| Formula | Symmetry | Case | Method | Remark | Result |
|---|---|---|---|---|---|
| YRuIn3 | Pm-3m | - | r²SCAN+rVV10 | - | density of states within about 0.4 eV of the Fermi level 0.411 states/eV per atom |
| CrFe4Rh | #216 | - | rMGGAC | - | density of states within about 0.4 eV of the Fermi level 0.857 states/eV per atom; spin polarisation near the Fermi level 38.19 %; largest spin moment on one atom 3.010 μB |
| InGaSSe | #12 | - | HSE06+D3(BJ) | doubtful: it relaxed to a cell whose proportions differ from the given one's by over 8% | calculated widest gap near the Fermi level 1.873 eV; calculated gap between filled and empty levels 1.873 eV |
| BaLaMn2S5 | #123 | neutral S-on-Mn antisite, 36 atoms/cell | r2SCAN | not the ground state | density of states within about 0.4 eV of the Fermi level 0.232 states/eV per atom; spin polarisation near the Fermi level 72.95 %; net spin moment of the cell 27.02 μB; largest spin moment on one atom 4.000 μB |
| Cu8Si3Ge | #107 | - | HSE06 | - | calculated band gap 0.00 eV |
| Hf6InPb | #187 | - | SCAN | - | density of states within about 0.4 eV of the Fermi level 0.728 states/eV per atom |
| Pt4Pd3 | #71 | (010) face, 5.9 Å slab | HSE06 | doubtful: it includes the strain energy of another functional's geometry | surface energy 1.83 J/m2 |
| La3TiAlS7 | #173 | substitutional Sn impurity at the Al site, 1 out of 4 | r2SCAN | - | substitution energy 3.00 eV |
| CaRu2O6 | #162 | - | PBEsol | without LO-TO splitting | top optical phonon 633 cm-1 |
| PdTeO3 | P21/m | - | HSE06 | - | mean electron mass 0.56 m_e |
| SrMgGe3 | Cmcm | (001) surface, 6.1 Å film | TASK | doubtful | density of states within about 0.2 eV of the Fermi level 0.250 states/eV per atom |
| Zn7S5Se2 | Imm2 | neutral S vacancy (site 1 of 3), 28-atom cell, from the pure elements | PET-OMat-S (machine-learned potential) | - | defect formation energy 3.54 eV |
| Cu2Al2S3Te | #5 | substitutional As impurity at the Te site, 1 out of 4 | LDA | - | calculated widest gap near the Fermi level 1.142 eV; calculated gap between filled and empty levels 0.000 eV |
| V6Mo2Mn | C2/m | (010) surface, 6.4 Å film | HSE06 | - | calculated band gap 0.00 eV |
| ScCuSnS3 | #36 | - | MACE-MPA-0 (machine-learned potential) | - | bulk modulus 34 GPa |
| Sc4O | #221 | substitutional W impurity at the Sc site (12-fold site), 1 out of 32 | MS-B86bl | doubtful: it includes the strain energy of another functional's geometry | substitution energy 0.39 eV |
| Ba2La2CoTe2O12 | #148 | neutral F interstitial defect, 38-atom supercell, referenced to the pure elements | r2SCAN | - | defect formation energy 0.15 eV |
| CdAt2 | #166 | 2D slab, 2 ML | r²SCAN+D3(BJ) | - | ionization energy 6.01 eV |
| TaCo4Al5 | #123 | (101) face, 11.1 Å slab | LDA | - | work function 4.34 eV |
| TiNb2Ru3 | #164 | (10-10) face, 11.4 Å slab | HSE06 | - | work function 3.82 eV |
| Ta6MoC7 | C2/m | Sc substituting for Ta (site 1 of 3), 1 in 18 | r2SCAN | - | substitution energy -1.09 eV |
| FeCo4 | P-3m1 | - | PET-OMat-S (machine-learned potential) | - | bulk modulus 55 GPa |
| YZrAs | - | (100) slab, roughly 8 angstroms thick, using the ordered phase's crystallographic axes, outermost yttrium atoms replaced by dysprosium | PBEsol | doubtful | density of states within about 0.2 eV of the Fermi level 1.932 states/eV per atom |
| copper monoxide (CuO) | #131 | substitutional Au impurity at the Cu site, 1 out of 16 | BLYP | - | density of states within about 0.4 eV of the Fermi level 0.548 states/eV per atom |